Calculated properties

- amorphous In-Ga-Zn oxide (In:Ga:Zn = 4:1:1), In atom (bonded to 5 O and 1 H; to 6 O without the defect; 2.07 Å from the defect) at an O vacancy holding one H (charge -1; as H on metal; the missing O was bonded to 3 In and 1 Zn; nearest metals Zn at 1.6 Å, In at 2.1 Å, In at 2.2 Å, In at 3.6 Å and In at 3.7 Å): r2SCAN (remark: not checked against measurements; a learned potential made the glass; it may ionize in a larger cell; metals trap two of the electrons, and in HSE06 such forms are almost never as stable as charge +1; includes a lasting rearrangement of the glass; without the cell's charged background, about 0.2 eV higher per unit of positive charge; with the core hole its sign may differ) initial-state contribution to the In 1s binding energy shift from the average over In atoms in the defect-free film -0.35 eV, initial-state In 1s core-level binding energy shift relative to the same atom in the defect-free structure 0.45 eV
- a-InGaZnO$_{4}$ obtained at a quenching rate of 270 K ps⁻¹, In atom (bonded to 5 O; to 6 O without the defect; 2.55 Å from the defect) at an O vacancy (charge 0; the missing O was bonded to 2 In and 1 Ga; nearest metals Ga at 1.6 Å, In at 1.7 Å, In at 2.5 Å, In at 3.5 Å and In at 3.5 Å): r2SCAN (remark: not checked against measurements; a learned potential made the glass; with the core hole its sign may differ) initial-state contribution to the In 1s binding energy shift from the average over In atoms in the defect-free film 0.14 eV, initial-state In 1s core-level binding energy shift relative to the same atom in the defect-free structure 0.37 eV
- amorphous InGaO_x (In/Ga = 2/1), In atom (bonded to 6 O; 2.64 Å from the defect) at interstitial H (charge -1; as a hydroxyl; nearest metals Ga at 2.4 Å, In at 2.5 Å, Ga at 2.6 Å, In at 2.6 Å and In at 2.7 Å): r2SCAN (remark: not checked against measurements; a learned potential made the glass; metals trap two of the electrons, and in HSE06 such forms are almost never as stable as charge +1; without the cell's charged background, about 0.2 eV higher per unit of positive charge; with the core hole its sign may differ) initial-state contribution to the In 1s binding energy shift from the average over In atoms in the defect-free film 0.41 eV, initial-state In 1s core-level binding energy shift relative to the same atom in the defect-free structure 0.03 eV
- amorphous oxide with a metal composition of In:Ga:Zn = 2:1:1, In atom (bonded to 4 O; to 5 O without the defect; 2.68 Å from the defect) at an O vacancy (charge 0; the missing O was bonded to 4 In; nearest metals In at 1.7 Å, In at 1.9 Å, In at 2.4 Å, In at 2.7 Å and In at 3.6 Å): r2SCAN (remark: not checked against measurements; a learned potential made the glass; with the core hole its sign may differ) initial-state contribution to the In 1s binding energy shift from the average over In atoms in the defect-free film 0.30 eV, initial-state In 1s core-level binding energy shift relative to the same atom in the defect-free structure 0.07 eV
- amorphous oxide with a metal composition of In:Ga:Zn = 1:1:2, In atom (bonded to 6 O; 3.49 Å from the defect) at an O vacancy (charge +2; the missing O was bonded to 2 Ga and 1 Zn; nearest metals Ga at 1.7 Å, Zn at 1.9 Å, Ga at 1.9 Å, Zn at 3.3 Å and In at 3.3 Å): r2SCAN (remark: not checked against measurements; a learned potential made the glass; the structure isn't a minimum in HSE06; includes a lasting rearrangement of the glass; without the cell's charged background, about 0.2 eV higher per unit of positive charge; with the core hole its sign may differ) initial-state contribution to the In 1s binding energy shift from the average over In atoms in the defect-free film -0.23 eV, initial-state In 1s core-level binding energy shift relative to the same atom in the defect-free structure 0.05 eV
- amorphous oxide with a metal composition of In:Ga:Zn = 5:1:3, In atom (bonded to 5 O and 1 H; to 6 O without the defect; 2.16 Å from the defect) at an O vacancy holding two H (charge +2; as one H on metal and a hydroxyl; the missing O was bonded to 3 In and 1 Zn; nearest metals In at 2.0 Å, In at 2.5 Å, In at 2.6 Å, Zn at 2.6 Å and In at 3.6 Å): r2SCAN (remark: not checked against measurements; a learned potential made the glass; without the cell's charged background, about 0.2 eV higher per unit of positive charge; with the core hole its sign may differ) initial-state contribution to the In 1s binding energy shift from the average over In atoms in the defect-free film 0.38 eV, initial-state In 1s core-level binding energy shift relative to the same atom in the defect-free structure 0.12 eV
- amorphous oxide with a metal composition of In:Ga:Zn = 4:2:3, In atom (with a share of the trapped electrons; neighbours O at 2.11, 2.13, 2.14, 2.22 and 2.39 Å; nearest metal In at 2.99 Å; 2.27 Å from the defect) at an O vacancy (charge 0; the missing O was bonded to 3 In and 1 Zn; nearest metals In at 1.9 Å, In at 2.2 Å, Zn at 2.3 Å, In at 2.3 Å and Zn at 3.2 Å): r2SCAN (remark: not checked against measurements; a learned potential made the glass; it may ionize in a larger cell; with the core hole its sign may differ) initial-state contribution to the In 1s binding energy shift from the average over In atoms in the defect-free film 0.36 eV, initial-state In 1s core-level binding energy shift relative to the same atom in the defect-free structure 0.32 eV
- amorphous In-Ga oxide (In:Ga = 3:1), In atom (bonded to 5 O; 3.19 Å from the defect) at an O vacancy (charge +2; the missing O was bonded to 2 In and 1 Ga; nearest metals In at 2.4 Å, In at 2.5 Å, Ga at 3.0 Å, In at 3.2 Å and Ga at 3.4 Å): r2SCAN (remark: not checked against measurements; a learned potential made the glass; without the cell's charged background, about 0.2 eV higher per unit of positive charge; with the core hole its sign may differ) initial-state contribution to the In 1s binding energy shift from the average over In atoms in the defect-free film 0.05 eV, initial-state In 1s core-level binding energy shift relative to the same atom in the defect-free structure 0.10 eV